With PBE+D4, we obtain for ordered Cd0.2Zn0.8O (Cm, monoclinic) (remark: doubtful: it includes the strain energy of another functional's geometry) a formation energy of -1.40 eV/atom.
With LDA, we obtain for a 2D sheet of ZnSiCS (R3m, rhombohedral) (1-layer-thick film) (remark: doubtful) a work function of 4.35 eV.
Calculations on NiAs-type AlP (-0.5% biaxial strain in the (0001) plane) with PBEsol (remark: doubtful) yield a density of states within about 0.4 eV of the Fermi level of 0.170 states/eV per atom.
With PBE, we obtain for a neutral cadmium vacancy defect in Cd2SnSe3 (P-3m1, trigonal) (simulation box of 24 atoms) a mean outward shift of the defect site's first shell of neighbours of 0.125 Å and a largest shift of a host atom of 0.175 Å.
Calculations on gallium-site lead in Ga4AsN3 (P-43m, cubic) (on 1 of 16 sublattice sites) with PBE+D3 yield a calculated gap between filled and empty levels of 0.000 eV.
Calculations on Fe substituting for Sn in HfSnS2Se2 (P3m1) (1 in 4) with rev-vdW-DF2 yield a lattice constant a of 3.694 Å, a lattice constant c of 12.03 Å, a mean distance from the doped site to its 6 nearest neighbours of 2.453 Å and a change in volume per atom of -3.051 %.
With r²SCAN, we obtain for HfWCN (P3m1, trigonal) a density of states within about 0.4 eV of the Fermi level of 0.372 states/eV per atom.
Calculations on Pt5ZnP (P4/mmm) with PBE (remark: doubtful) yield a density of states within about 0.4 eV of the Fermi level of 0.405 states/eV per atom.
With PBE, we obtain for neutral antisite arsenic on the gallium sublattice in GaAlAsSb (R3m, rhombohedral) (+0.8% biaxial strain in the (0001) plane of the ordered structure, 28-atom supercell) a mean outward shift of the defect site's first shell of neighbours of 0.107 Å and a largest shift of a host atom of 0.217 Å.
Calculations on B2 AlPd with PBEsol yield a volume of 14.1 Å³/atom.
With r²SCAN, we obtain for a 2D sheet of HfZrV2S3Se5 (remark: doubtful: it includes the strain energy of another functional's geometry) an energy of mixing from Hf2V2S3Se5 and Zr2V2S3Se5 as such sheets of 0.759 meV/atom.
With PET-OMat-S (machine-learned potential), we obtain for arsenic-site selenium (site 1 of 2) in Ga3NAs2 (P3m1, trigonal) (on 1 of 8 sublattice sites) a substitution energy of -0.45 eV.
With WC, we obtain for the (111) surface of L12-ordered Au3Cu (d_slab = 9.2 Å) (remark: doubtful) a density of states within about 0.2 eV of the Fermi level of 0.247 states/eV per atom.
With r²SCAN, we obtain for S substituting for Ge in SiGe (Imm2) (1 in 16) (remark: doubtful: it includes the strain energy of another functional's geometry) a substitution energy of 0.82 eV.
With LDA, we obtain for a neutral Ga-on-Sc antisite in Sc3Al2GaN6 (R3) (24-atom cell, from the pure elements) (remark: doubtful: it includes the strain energy of another functional's geometry) a formation energy of 2.65 eV.
With PBEsol, we obtain for the (110) surface of D03 Fe3Ga (Fm-3m, cubic) (d_slab = 6.0 Å) a work function of 4.81 eV.
Calculations on the (100) surface of AuAl (P21/m, monoclinic) (d_slab = 6.4 Å) with MACE-MPA-0 (machine-learned potential) (remark: doubtful) yield a surface energy of 0.96 J/m2.
With LDA, we obtain for the (11-20) surface of SnSi3 (P3m1) (8.0 Å film, hydrogen-capped) an electron affinity of 3.48 eV.
With optB88-vdW, we obtain for AlSb (F-43m, cubic) a calculated band gap of 1.28 eV. When it is measured, the band gap is 1.63 eV (300 K, bulk).
With PBEsol, we obtain for a neutral B interstitial in Ti3MoAl8 (Imm2) (24-atom cell) a largest shift of a host atom of 0.174 Å.
Calculations on the (100) surface of Mg5ZnO6 (C2/m) (12.8 Å film) with SevenNet-l3i5 (machine-learned potential) yield a surface energy of 0.86 J/m2.
Calculations on the (11-20) surface of HfMoCN (P3m1, trigonal) (d_slab = 8.9 Å) with PBEsol yield a work function of 4.06 eV.
Calculations on AlInO3 (R3c, rhombohedral) with mBJ yield a hole mass (harmonic mean over directions) of 3.106 m_e.
Calculations on the (100) surface of Fe3Ni2 (C2/m, monoclinic) (d_slab = 17.0 Å) with PBEsol yield a mean distance to the nearest neighbour of 2.371 Å, a distance between the film's outermost nuclei of 15.62 Å and a shortest distance between two atoms of 2.283 Å.